When Ga4NP3 (11-20) (P3m1) (7.4 Å film) is calculated with HSE06, the theoretical band gap E_g is 2.29 eV.
We ran PBEsol on a neutral Hg vacancy in CdHgSeTe (R3m) (28-atom cell) and found that its theoretical highest occupied to lowest unoccupied eigenvalue gap is 0.000 eV.